Computed values

GFN1-xTB (tight binding) predicts that WMoS2Se2 [Pm, no. 6] (-1% biaxial strain in the (001) plane) has a CBM effective mass of 0.75 mₑ. vdW-DF-C09 gives In4Te2SeS [P3m1, no. 156] (-1.5% biaxial strain in the (0001) plane) a CBM effective mass of 0.06 mₑ. r2SCAN+rVV10 predicts that zircon-type LuVO4 [I41/amd, no. 141] has a CBM effective mass of 1.19 mₑ. LAK predicts that KNaZn2F6 [Fm-3m] (-3% uniaxial strain along [001]) has a CBM effective mass of 0.47 mₑ. DFT (LDA) gives InGaAl4N6 [Cm, no. 8] (+1.6% biaxial strain in the (100) plane) a CBM effective mass of 0.26 mₑ. DFT (PBE) predicts that Cu2Se [Pn-3m] (at 4.5 GPa) has a CBM effective mass of 0.28 mₑ. DFT (LDA) gives ordered GaP0.2As0.8 [R3m, no. 160] (+0.5% biaxial strain in the (0001) plane) a CBM effective mass of 0.03 mₑ. PBE+D3(BJ) predicts that MgCdZn2O4 [P3m1, no. 156] (-0.75% biaxial strain in the (0001) plane) has a CBM effective mass of 0.17 mₑ. LAK predicts that ilmenite-type MnGeO3 [R-3] (at 20 GPa) has a CBM effective mass of 0.36 mₑ. AM05 predicts that α-Li3AlH6 (+2% uniaxial strain along [0001]) has a CBM effective mass of 0.62 mₑ. AM05 predicts that MgBi2TiS6 [R3, no. 146] has a CBM effective mass of 1.07 mₑ. r2SCAN+D3(BJ) predicts that Ga2Ge4O11 [P-1] (on the lattice of In2Ge4O11) has a CBM effective mass of 0.34 mₑ. DFT (r2SCAN) predicts that HfZr2TiO8 [I-42m, no. 121] (-1.5% uniaxial strain along [100]) has a CBM effective mass of 3.01 mₑ. DFT (PBE) gives K2TaSbO6 [P4/mmm, no. 123] a CBM effective mass of 0.21 mₑ. DFT (PBE) predicts that BaSr2Ti3O9 [Cmmm] has a CBM effective mass of 0.59 mₑ. DFT (PBEsol) gives Ga6AlSb7 [Imm2, no. 44] (at 3 GPa) (remark: doubtful) a CBM effective mass of 0.12 mₑ. DFT (PBE) gives Cd3HgZn2Te6 [P3m1, no. 156] (at 6 GPa) a CBM effective mass of 0.07 mₑ. DFT (r2SCAN) predicts that Ba2TiSnO6 [P4/mmm, no. 123] (-2% biaxial strain in the (110) plane) (remark: doubtful) has a CBM effective mass of 1.70 mₑ. DFT (PBE) predicts that an isolated sheet of Sn2Ge2P2IBr (+0.75% biaxial strain in its plane) (remark: doubtful: the k-points may have missed a band edge, or a crossing of bands) has a CBM effective mass of 0.33 mₑ. DFT (PBEsol) gives Zn4S3Se [P3m1] a CBM effective mass of 0.15 mₑ. rVV10 predicts that Ge4SSe3 [Pm] (remark: doubtful) has a CBM effective mass of 0.29 mₑ. LAK predicts that YSc2AlN4 [I4/mmm, no. 139] has a CBM effective mass of 0.31 mₑ. LAK predicts that Sc2LuAlO6 [P-6m2, no. 187] (at 3 GPa) has a CBM effective mass of 0.62 mₑ. rev-vdW-DF2 predicts that LiPO3 [R3m, no. 160] has a CBM effective mass of 0.71 mₑ. optB88-vdW gives GeSi13 [R3m, no. 160] (-2% biaxial strain in the (0001) plane) a CBM effective mass of 0.27 mₑ. DFT (PBEsol) gives Na2Zn2O3 [P21/c, no. 14] a CBM effective mass of 0.23 mₑ. DFT (PBE) gives cubic PbTiO3 [Pm-3m] (remark: doubtful) a CBM effective mass of 0.70 mₑ. DFT (LDA) gives Al6TeO12 [R-3, no. 148] a CBM effective mass of 0.57 mₑ. DFT (r2SCAN) gives 1:2 ordered perovskite Ba3MgNb2O9 (at 10 GPa) a CBM effective mass of 0.74 mₑ. DFT (PBE) predicts that BaTiF6 [R-3, no. 148] (remark: doubtful) has a CBM effective mass of 5.54 mₑ. PBE+D3(BJ) gives AlB7N8 [Pmm2, no. 25] (at 1 GPa) a CBM effective mass of 0.59 mₑ. In the lab, In2O3 (Ia-3) shows an electron mass of 0.3 m_e (crystalline). DFT (PBE) gives In2O3 [Pbcn, no. 60] a CBM effective mass of 0.12 mₑ.